compound & space group & system & theory & remark & result \\
\hline
In$_{2}$CdGa$_{5}$Se$_{6}$S$_{2}$ & Cm, monoclinic & far pair & vdW-DF-cx & - & calculated widest DOS gap near the Fermi level E$_{F}$ 0.369 eV; calculated HOMO-LUMO gap 0.000 eV \\
NaTlCl$_{4}$ & I4$_{1}$/a, tetragonal & - & PET-OMAD-S (machine-learned potential) & - & E$_{f}$ -1.08 eV atom⁻¹ \\
PtSeTe & P21/m & neutral Pt-on-Se antisite, 24-atom cell, from the pure elements & PET-MAD-S 1.6 (machine-learned potential) & doubtful: it relaxed to a cell whose proportions differ from the given one's by over 8% & energy of formation 1.62 eV \\
pyrochlore Lu$_{2}$Sn$_{2}$O$_{7}$ & - & La$_\text{Lu}$ defect, 1 in 8 & ωB97X & - & calculated widest DOS gap near the Fermi level E$_{F}$ 9.549 eV; calculated HOMO-LUMO gap 9.549 eV \\
MgZn$_{3}$Se$_{2}$Te$_{2}$ & Cm, monoclinic & - & r²SCAN & - & E$_{f}$ -0.78 eV atom⁻¹ \\
Zr$_{3}$MoRu$_{2}$Si$_{3}$ & Amm2, orthorhombic & (010) face, 5.9 Å film & MACE-MPA-0 (machine-learned potential) & - & surface formation energy 2.30 J m-2 \\
IrSn$_{2}$ & Fm-3m, cubic & - & PBEsol & - & electronic density of states near the Fermi level (within about 0.4 eV) 0.435 states/eV per atom \\
Sc$_{4}$SbS$_{3}$ & P6$_{3}$/mmc, hexagonal & As$_\text{Sb}$ defect, 1 in 6 & PBEsol & - & electronic density of states near the Fermi level (within about 0.4 eV) 0.476 states/eV per atom \\
Hf$_{2}$Ti$_{2}$GeSi$_{7}$ & C2, monoclinic & neutral V$_\text{Si}$ defect (next to 1 Ge, 3 Hf, 4 Si and 2 Ti), 24-atom cell, from the pure elements & PBEsol & - & energy of formation 2.71 eV \\
Y$_{5}$Sn$_{3}$ & P6$_{3}$/mcm, hexagonal & Zn$_\text{Sn}$ defect, 1 in 12 & r²SCAN & - & electronic density of states near the Fermi level (within about 0.4 eV) 0.622 states/eV per atom \\
La$_{5}$Zn$_{3}$ & P4/mmm, tetragonal & neutral Zn$_\text{i}$ defect, 32-atom cell & HSE06 & - & electronic density of states near the Fermi level (within about 0.4 eV) 0.790 states/eV per atom \\
TaSn2 & P6222 & (0001) surface, 9.8 Å film & r²SCAN+SOC & - & E$_{vac}$ − E$_{F}$ 4.28 eV \\
SrCuGaSi$_{2}$ & I-4m2, tetragonal & neutral Cu$_\text{Si}$ defect, 25-atom cell, from the pure elements & HSE06 & doubtful: it includes the strain energy of another functional's geometry & energy of formation -0.12 eV \\
Sc2S3 & R-3 & Zr substituting for Sc (site 1 of 3), 1 in 12 & r²SCAN & - & substitutional energy 1.19 eV \\
Mg$_{3}$Y$_{3}$AgZn$_{2}$ & P-62m, hexagonal & (10-10) face, 12.9 Å film & PBEsol & - & electronic density of states near the Fermi level (within about 0.2 eV) 1.083 states/eV per atom \\
MgIrZn$_{2}$ & I4/mmm, tetragonal & Ru$_\text{Ir}$ defect, 1 in 9 & r²SCAN & - & substitutional energy 0.87 eV \\